Calculated properties

Compound; Space group; Theory; Remark; E_f [eV/atom]
Cu5 Mg1; P6/mmm; SevenNet-0 (machine-learned potential); -; -0.02
Al3 Cu1 Ni2; P4/mmm; hybrid DFT (HSE06); doubtful: it includes the strain energy of another functional's geometry; -0.58
Ge3SeTe2; C2/c; PET-OMat-S (machine-learned potential); -; -0.11
Ga2 Ir1; Fm-3m; vdW-DF-C09; -; -0.28